First-principles data

HSE06+D3 run on rhombohedral HfTeHBr (space group R3m, rhombohedral) finished: computed band gap = 2.17 eV
rev-vdW-DF2 run on rhombohedral Hf3S2SeTe3 (space group R3, rhombohedral) finished: computed band gap = 0.00 eV
HSE03 run on monoclinic SnGe2SeTe2 (space group Cm, monoclinic), (010) surface plane, film 4.2 angstroms in thickness (remark: doubtful: the k-mesh, or the interpolation on it, may be too coarse) finished: computed band gap = 0.93 eV
r²SCAN run on monoclinic Y2SiGe2 (space group C2/m, monoclinic) finished: computed band gap = 0.00 eV
HSE06 run on orthorhombic AlSiP3 (space group Pnma, orthorhombic), (100) surface plane, film 8.8 angstroms in thickness (remark: doubtful: the cells may differ in a second way, such as a distortion that only some of them made, so their differences needn't come from the stated change) finished: computed band gap = 1.10 eV
HSE12 run on rhombohedral Be6NiZn (space group R-3m, rhombohedral), (11-20) surface plane, film 5.5 angstroms in thickness finished: computed band gap = 0.00 eV
HSE06 run on tetragonal Zr3Ti2Ag (space group P4/mmm, tetragonal), (110) surface plane, film 4.3 angstroms in thickness finished: computed band gap = 0.00 eV
PBEsol run on FeCoSi (space group Pnma), (010) surface, 5.6 Å film finished: computed band gap = 0.00 eV
PBEsol run on tetragonal Ga3Al2As2Sb3 (space group I-4m2, tetragonal), (100) surface plane, film 4.2 angstroms in thickness (remark: doubtful: the cells may differ in a second way, such as a distortion that only some of them made, so their differences needn't come from the stated change) finished: computed band gap = 0.85 eV
HSE06 run on orthorhombic LiMgInO3 (space group Imm2, orthorhombic), (010) surface plane, film 10.7 angstroms in thickness finished: computed band gap = 3.78 eV
DD-r2SCANH run on K2SBr6 (space group Fm-3m) finished: computed band gap = 2.84 eV
BEEF-vdW run on Zr3ZnN (space group Cmcm) finished: computed band gap = 0.00 eV